At the r2SCAN+rVV10 level, a C atom (bonded to 3 H and N; one of 4 alike) of intact adsorbed Zr(NEtMe)4 on dried amorphous SiO2, with strained, exposed Si and 1.4 free OH per nm² (coverage 0.69 per nm²) (remark: one small patch, and a learned potential made the glass; the surface is metastable, as it has a lower form; at best metastable, as a reacted form is lower) shows a shortest bond length C-H of 1.09 Å, a longest bond length C-H of 1.10 Å, a bond length C-N of 1.45 Å and a height above the adsorbate-free surface's top heavy atom of 1.7 Å.